Q: What does PW6B95-D3(BJ)//ωB97X-D3(BJ) give for the gas-phase ligand exchange Mo(CH2CHCH2)Cp(CO)2 + Si2H6 → MoHCp(CO)2 + CH2CHCH2SiH2SiH3 (remark: not checked against measurements)?
A: The H(products) − H(reactants) at 298 K is 150.4 kJ/mol.

Task: estimate the CCSD(T)//PBE0-D3(BJ) result for the gas-phase reaction Mg(OtBu)2 + NH3 → Mg(NH2)(OtBu) + tBuOH (remark: not checked against measurements).
Answer: molar enthalpy of reaction, Δ_rH_m, at 298 K 63.6 kJ/mol

Q: What does PBE0-D3(BJ)//ωB97X-D3(BJ) give for the gas-phase addition CrO2Cl2 + H2O → CrO(OH)2Cl2 (remark: not checked against measurements)?
A: The H(products) − H(reactants) at 298 K is 80.7 kJ/mol.

Task: estimate the CCSD(T)//PBE0-D3(BJ) result for the gas-phase reaction Al(OtBu)3 → Al(OH)(OtBu)2 + Me2C=CH2 (remark: not checked against measurements).
Answer: molar enthalpy of reaction, Δ_rH_m, at 298 K 59.3 kJ/mol

Q: What does ωB97M-V//PBE0-D3(BJ) give for the gas-phase reaction SiCl3(StBu) → SiCl3(SH) + Me2C=CH2 (remark: not checked against measurements)?
A: The molar enthalpy of reaction, Δ_rH_m, at 298 K is 77.4 kJ/mol, the reaction Gibbs free energy at 298 K and 1 bar is 21 kJ/mol, the reaction Gibbs free energy at 500 K and 1 bar is -19 kJ/mol and the reaction Gibbs free energy at 700 K and 1 bar is -59 kJ/mol.

Task: estimate the ωB97M-V//ωB97X-D3(BJ) result for the homogeneous gas-phase conversion of TiI4 to Ti(N(CH3)2)I3 by ligand exchange with Al(N(CH3)2)3 releasing Al(N(CH3)2)2I (remark: not checked against measurements).
Answer: H(products) − H(reactants) at 298 K -57.1 kJ/mol, reaction free energy ΔG at 100 °C and 1 bar -71.8 kJ/mol, reaction free energy ΔG at 200 °C and 1 bar -75.8 kJ/mol, reaction free energy ΔG at 300 °C and 1 bar -79.8 kJ/mol and reaction free energy ΔG at 400 °C and 1 bar -83.8 kJ/mol

Task: estimate the ωB97M(2)//PBE0-D3(BJ) result for the gas-phase reaction AlH3(NEtMe2) + NH3 → AlH2(NH2)(NEtMe2) + H2 (remark: not checked against measurements).
Answer: molar enthalpy of reaction, Δ_rH_m, at 298 K -63.6 kJ/mol

Q: What does PBE0-D3(BJ)//ωB97X-D3(BJ) give for the reaction of HfI4 with Si2H6 to form Hf(SiH3)I3 and SiH3I in the gas phase (remark: not checked against measurements)?
A: The H(products) − H(reactants) at 298 K is 111.7 kJ/mol.